First-principles data

[LAK] CsAlSe3 in Cc: calculated E_g^dir = 2.462 eV
[SevenNet-0 (machine-learned potential)] Ba3 Cu2 O5 Sc2 Se2 in #139: E_f = -2.39 eV per atom
[TM] ordered Ga0.25Al0.75P0.5As0.5 in #38: mean atomic volume = 21.4 Å3/atom
[PET-MAD-S 1.6 (machine-learned potential)] Cl6 Cs2 Ge1 Mg1 in #225: E_f = -1.88 eV per atom
[PET-OMAD-S (machine-learned potential)] Al7 Ca2 Cd1 in #99 (remark: without LO-TO splitting): highest-frequency Γ mode without LO–TO splitting = 391 cm^-1
[DFT (r2SCAN)] H4 La1 Lu1 in #123, 1 + 1 superlattice: theoretical density = 6.982 g/cm³, average nearest-neighbor distance = 2.237 Å, unit-cell edge length a = 3.705 Å, c-axis lattice parameter = 5.510 Å, mean bond length at the La site for 8-fold coordination = 2.428 Å, mean bond length at the Lu site for 8-fold coordination = 2.199 Å
[evGW0@PBEsol] Cd1 Cl6 Na2 Pb1 in #146, +1.5% uniaxial strain along [1-100], other dimensions held: calculated E_gap = 5.53 eV
[hybrid DFT (HSE06)] ordered Sn0.25Ge0.125Si0.625 in #25: incompressibility = 77 GPa
[SCAN] Rb2TaMnF6 in Fm-3m (remark: doubtful: a reported test of magnetic order or of stability may not show what is said of it): net magnetization = 0.20 Bohr magnetons per atom
[PET-MAD-S 1.6+D3(BJ) (machine-learned potential)] Cs2 F6 Pb1 Zn1 in #225: frequency of the lowest Γ-point optical mode (negative values denote imaginary frequencies) = 74.82 cm^-1
[DFT (r2SCAN)] YAuZn2Ga in I-4m2: mean atomic volume = 18.5 Å3/atom
[DFT (PBEsol)] Co5 Nb1 in #189: frequency of the lowest Γ-point optical mode (negative values denote imaginary frequencies) = 165.5 cm^-1
[SevenNet-l3i5 (machine-learned potential)] Au1 Ca1 Ga1 Sr1 in #160: G_VRH = 9.49 GPa, VRH Young's modulus = 25.62 GPa, elastic stiffness coefficient c11 = 69.77 GPa, elastic stiffness coefficient c12 = 37.96 GPa, elastic stiffness coefficient c13 = 15.89 GPa, elastic stiffness coefficient c33 = 24.71 GPa
[DFT (PBEsol)] Au1 Cd1 Cu1 Si1 Te4 in #82: G_VRH = 19.70 GPa, VRH Young's modulus = 52.82 GPa, highest Γ-point phonon frequency of the simulation cell = 336.7 cm^-1, formation energy referenced to the I-42m phases of Cu2CdSiTe4 and Au2CdSiTe4 = -0.862 meV atom⁻¹, Poisson's ratio ν_H in the Hill approximation = 0.341, polycrystalline P-wave velocity = 3.514 km/s
[MACE-MPA-0 (machine-learned potential)] MnFe2In3 in P4/mmm: mean atomic volume = 16.9 Å3/atom
[PBEsol+DMFT] Cr1 Mo2 O6 V1 in #146: largest long-lived d-shell local moment in the paramagnetic state = 0.432 μB, largest equal-time local magnetic moment of any d shell = 1.862 μB, quasiparticle mass renormalization = 1.477
[DFT (r2SCAN)] Ag1 P1 Pb1 in #160 (remark: without LO-TO splitting): highest-frequency Γ mode without LO–TO splitting = 369 cm^-1
[hybrid DFT (HSE06)] SrPb2Te3 in P-3m1: effective mass of electrons = 0.19 mₑ
[DFT (r2SCAN)] LaCuAl in Imm2: density of states within about 0.4 eV of the Fermi energy = 0.626 states/eV per atom, Drude plasma energy ħω_p averaged over directions = 2.702 eV, orientationally averaged ρλ figure of merit = 24.09 10⁻¹⁶ Ω m²
[DFT (PBEsol)] Pb7 Se5 Te2 in #166: calculated E_gap = 0.29 eV
[DFT (r2SCAN)] ordered Al0.75In0.25P0.5Sb0.5 in #8: effective mass of electrons = 0.37 mₑ
[OFR2] Hf4SnPbAs6 in I-42m, -0.8% biaxial strain in the (100) plane (remark: doubtful): density of states within about 0.4 eV of the Fermi energy = 0.386 states/eV per atom
[DFT (PBEsol)] Ge1 S1 Sc1 in #129: E_f = -1.29 eV per atom
[OFR2] Al3 Nb1 Pt1 Ti1 in #38: density of states within about 0.2 eV of the Fermi energy = 0.554 states/eV per atom